First-principles data

SiH2Cl2 adsorbed on Si-terminated ZrSi2(021) (axes c < a < b) / RPBE//rev-vdW-DF2 (remark: the same calculation in rev-vdW-DF2 missed its lab check) / adsorption energy E_ads (negative = bound): 0.20 eV / reaction energy to form it from the gases HCl, SiH4 and H2: -1.22 eV
O2 adsorbed on the (111) face of iridium after preadsorption of 1.9 C5H4CH3 groups per nm², supercell area of 1.61 nm² / RPBE//rev-vdW-DF2 (remark: the same calculation in rev-vdW-DF2 missed its lab check on clean surfaces) / adsorption energy E_ads (negative = bound): -0.95 eV
MoCl4(ads) on Zn-precovered Mo(110) with an Zn areal density of 14.3 × 10^14 cm⁻², supercell area of 1.12 nm² / r2SCAN+rVV10//rev-vdW-DF2 (remark: the same calculation in rev-vdW-DF2 missed its lab check on clean surfaces) / adsorption energy E_ads (negative = bound): -2.86 eV
SiH3CH3 on the Si-terminated (111) surface of C54-phase TiSi2 / RPBE//rev-vdW-DF2 (remark: the same calculation in rev-vdW-DF2 missed its lab check) / adsorption energy E_ads (negative = bound): 0.19 eV / reaction energy to form it from the gases CH4, SiH4 and H2: 0.51 eV
SiH3(NiPr2) adsorbed on freestanding graphene, adsorbed without dissociation, 0.77/nm² / rev-vdW-DF2//r2SCAN+rVV10 (remark: not checked against measurements) / adsorption energy (negative if bound): -0.52 eV
SiMe3(OEt) adsorbed on hydroxylated α-Al2O3(0001), with 15.3 bridging OH per nm², adsorbed without dissociation, 0.73/nm² / rev-vdW-DF2//r2SCAN+rVV10 (remark: not checked against measurements) / adsorption energy (negative if bound): -0.74 eV
BuOH adsorbed on TiN(111), with a full layer of O in the places of the next N, adsorbed without dissociation, 1.08/nm² / r2SCAN+rVV10 (remark: not checked against measurements; an idealized termination; a bond of the surface opens) / adsorption energy (negative if bound): -0.74 eV
GaCl3-adsorbed hydroxylated bixbyite In2O3 (111) surface, 3.4 bridging OH groups/nm², adsorbed without dissociation, 0.56/nm² / rev-vdW-DF2//r2SCAN+rVV10 (remark: not checked against measurements; counts from the monomer, though the vapour can be largely dimers) / adsorption energy (negative if bound): -2.30 eV